Computed values

At the WC level, Ti substituting for Al (site 2 of 2) in GaAl6P7 [R3] (1 in 12) shows a net spin moment of the cell of 1 μB and a largest spin moment on one atom of 0.636 μB. At the DFT-LDA level, Ir substituting for Pb (site 1 of 2) in Pb3O4 [Pbam] (1 in 12) shows a net spin moment of the cell of 1 μB and a largest spin moment on one atom of 0.537 μB. According to MS-PBEl, a neutral vacant arsenic site (site 1 of 4) in Al₃As₂Sb [Pm] (supercell of 48 atoms) (remark: doubtful) has a net spin moment of the cell of 0.490 μB and a largest spin moment on one atom of 0.038 μB. According to r2SCAN+rVV10, a neutral vacant vanadium site (site 4 of 8) in V₂IrCoSi₂ [Pm] (supercell of 48 atoms) has a net spin moment of the cell of 1 μB and a largest spin moment on one atom of 0.636 μB. At the r2SCAN+D3(BJ)-ATM level, a neutral vacant chlorine site in Rb₂KRhCl₆ [P3̄m1] (supercell of 30 atoms) shows a net spin moment of the cell of 1 μB and a largest spin moment on one atom of 0.719 μB. According to optB88-vdW, a nickel-on-cadmium substitution in cinnabar-phase cadmium(II) telluride (1 in every 12 substituted) (remark: doubtful: the moment doesn't fit the electron count, so bands are partly filled on this k-mesh) has a net spin moment of the cell of 1.889 μB and a largest spin moment on one atom of 1.104 μB. At the r2SCAN meta-GGA level, a zirconium-on-lanthanum substitution in LiLa₂FeO₆ [R3̄] (1 in every 8 substituted) (remark: not the ground state) shows a net spin moment of the cell of 11 μB and a largest spin moment on one atom of 2.391 μB. According to r2SCAN meta-GGA, Cr substituting for Pt in HfZrPtSe6 [Cm] (16.7% Cr) (remark: doubtful: the moment doesn't fit the electron count, so bands are partly filled on this k-mesh) has a net spin moment of the cell of 2.92 μB and a largest spin moment on one atom of 2.939 μB. According to r2SCAN meta-GGA, a sodium-on-titanium substitution in ilmenite-type zinc metatitanate [R3̄] (1 in every 8 substituted) has a net spin moment of the cell of 3 μB and a largest spin moment on one atom of 0.495 μB. At the r2SCAN+D3(BJ) level, Ag substituting for Ca in CaSnO3 [R-3] (1 in 8) shows a net spin moment of the cell of 1 μB and a largest spin moment on one atom of 0.405 μB. According to r2SCAN+rVV10, a neutral In vacancy in CuInHf2O6 [R3] (40-atom cell) has a net spin moment of the cell of 3 μB and a largest spin moment on one atom of 0.610 μB. According to AM05, a chromium-on-germanium substitution in α-germanium(II) telluride (x_Cr = 6.25%) has a net spin moment of the cell of 4 μB and a largest spin moment on one atom of 3.821 μB.